- (100) crystal face of the δ form of ZnCl$_2$, ligand transfer Cl* + Zn(C2H5)2 → C2H5* + ZnCl(C2H5), which hands C2H5 to a top Zn atom (originally bonded to 4 Cl), 1.82 nm² surface cell: r2SCAN+rVV10 length of the C–Zn bond formed in the reaction, in the product geometry 1.96 Å
- antipolar o-phase (Pbca) of ZrO$_2$ in which N replaces 3.12% of the host anions and charge-balancing vacancies take up 1.56% of the O sublattice, lattice-matched to the (001) plane of the polar phase at +2% biaxial strain, in its own lowest-energy orientation, Zr$_{32}$O$_{61}$N$_2$ supercell: r2SCAN+rVV10 (remark: not checked against measurements) shortest lattice parameter of the pseudocubic cell 4.965 Å, median of the three pseudocubic lattice parameters 5.166 Å, longest pseudocubic lattice parameter 5.372 Å
- reaction AlH(iPr-amd)* → Al(iPr-amd)* + H* on Al-terminated NiAl(100), iPr-amd: N,N'-diisopropylacetamidinate: RPBE//rev-vdW-DF2 (remark: this method puts whole depositions too far uphill) energy change of the surface reaction, each species adsorbed on its own 0.12 eV
- initial complex of In(C$_2$H$_5$)(CH$_3$)$_2$ with Zn(C$_2$H$_5$)$_2$ on the gas-phase ligand-exchange pathway to In(C$_2$H$_5$)$_2$(CH$_3$) + Zn(C$_2$H$_5$)(CH$_3$), singlet state: PW6B95-D3(BJ)//ωB97X-D3(BJ) (remark: not checked against measurements) enthalpy relative to the separated reactants at 298 K -30.1 kJ/mol
- hydrogen loss from adsorbed HCHO (HCHO* → HCO* + H*) on the Rh(111) slab carrying 1.9 preadsorbed C5H4Me groups per nm², surface cell area 1.57 nm²: r2SCAN+rVV10//rev-vdW-DF2 (remark: not checked against measurements; the slab's lower magnetic state isn't used) energy change of the surface reaction, each species adsorbed on its own -0.64 eV
- the reaction cyclo[C(CH2CH3)(SiI3)CHCHCHCH]* → (EtCp)* + SiI3* on Ni/Si-terminated NiSi(010) (axes b < a < c): rev-vdW-DF2 (remark: the surface itself rearranges) TS C···Si distance (bond cleavage) 2.52 Å, magnitude of the imaginary frequency at the transition state in the rigid-slab approximation 114 cm-1, net Bader charge of the adsorbate at the transition state -1.15 e, zero-point vibrational energy correction to the forward reaction barrier -0.05 eV
- gas-phase reaction MoO$_2$Cl$_2$ + CH$_3$C(O)OH → MoO$_2$(CH$_3$C(O)O)Cl + HCl: ωB97X-D3(BJ) d(Mo-Cl) for the reacting bond of reactant 1 2.24 Å, Mo-Cl Mayer BO (reacting bond, reactant 1) 1.00, Hirshfeld stockholder charge of the first reactant's molybdenum atom 0.89 e, length of the hydrogen–oxygen bond that reacts in the second reactant 0.97 Å, Mayer bond order of the second reactant's reacting hydrogen–oxygen bond 0.95
- reaction TiCpCl3* → TiCpCl2* + Cl* on Al-terminated γ-TiAl(110) precovered with 7.3 CH3 per nm², surface cell area 1.37 nm²: harmonic transition-state theory on rev-vdW-DF2 (remark: this method missed its lab check on clean surfaces' barriers; the surface itself rearranges; counts from the reactant's rearranged layer; any barrier to entering the layer is left out; may be too fast, as any rise to the separated fragments isn't counted) log10 of the reactive sticking coefficient at 300 °C, neglecting site blocking by the layer -7.6
- F-terminated Si(111) with one F per top-layer Si atom, etch step (*Si)3SiF + NF3(g) → (*Si)2SiF2 + *Si(NF2) (NF3 breaking the Si-Si back bond), 1.15 nm² surface cell: HSE06-D3(BJ)//r2SCAN+rVV10 (remark: not checked against measurements) pre-reaction adsorption energy, negative for a bound state -0.10 eV, reaction energy relative to the separated reactants, at the most favorable site found -0.86 eV
- α-cristobalite SiO$_2$(101) surface with 4.9 single silanol groups per nm², band of the bend of OH bonded to Ge (the lower in wavenumber of 2 such; one mode per cell) at the reacting site after the step Ge-O-H* + HfCl4 → Ge-O-HfCl3* + HCl (earlier: GeCl4 binds at O-H and loses Cl as HCl, then H2O replaces the grafted group's Cl with OH, releasing HCl (three times)), cell area 1.6 nm²: r2SCAN+rVV10 (remark: such values missed their lab check in r2SCAN+rVV10; the product may have lower forms) harmonic normal-mode frequency 936 cm-1, harmonic wavenumber with deuterium substituted for hydrogen 690 cm-1
- a 5-atom Sn cluster on bare β-Si3N4(0001), lowest form found, unreacted with the surface: DFT-PBEsol (remark: the same calculation in r2SCAN+rVV10 missed its lab check; the program warned about an electronic state; the surface is metastable, as it has a lower form) E$_b$/n relative to isolated gas-phase atoms (positive = bound) 4.53 eV
- gaseous CO(OH)2, name: carbonic acid: binary-encounter-Bethe (BEB) theory on G0W0 levels//ωB97X-D3(BJ) (remark: not checked against measurements) electron-impact total ionization cross section (TICS) at 12 eV 0.00963 Å², electron-impact total ionization cross section (TICS) at 15 eV 0.365 Å², electron-impact total ionization cross section (TICS) at 20 eV 1.44 Å², electron-impact total ionization cross section (TICS) at 30 eV 3.54 Å², electron-impact total ionization cross section (TICS) at 50 eV 5.75 Å², electron-impact total ionization cross section (TICS) at 70 eV 6.58 Å²
- ZrSi2 (space group Cmcm), Sb on Zr's site: RPBE on r2SCAN geometries (remark: not checked against measurements) Sb impurity formation energy, referenced to bulk Sb and bulk Zr 4.93 eV
- Dy$_2$O$_3$ (space group Ia$\bar{3}$), Ni interstitial, chemical potentials referenced to the elemental phases: r2SCAN with HSE06 band edges (remark: a lower state may be missing; the guest's 4f shell is frozen; not checked against measurements) E$_{form}$ (E$_F$ at midgap) 2.27 eV, q minimizing the formation energy E$_f$(q) at E$_F$ = E$_g$/2 above the VBM 2 e
- bare Ru(0001) surface, band of the twist of CH2 bonded to C and two Ru (one mode per cell) at the reacting site after the step Et* → CH2=CH2* + H* (earlier: Et is adsorbed alone), cell area 1.0 nm²: r2SCAN+rVV10 (remark: such values missed their lab check in r2SCAN+rVV10; the product may have lower forms) harmonic normal-mode frequency 842 cm-1, harmonic wavenumber with deuterium substituted for hydrogen 599 cm-1
- the reaction SiH3N(CH3)2* → N(CH3)2* + SiH3* on Si-terminated CoSi2(111) precovered with 1.8 PF3 per nm², 1.12 nm² cell: RPBE//rev-vdW-DF2 (remark: a lower path may have been missed; the reactant is unbound in this method, so this means little) reaction barrier measured from the adsorbed reactant 0.45 eV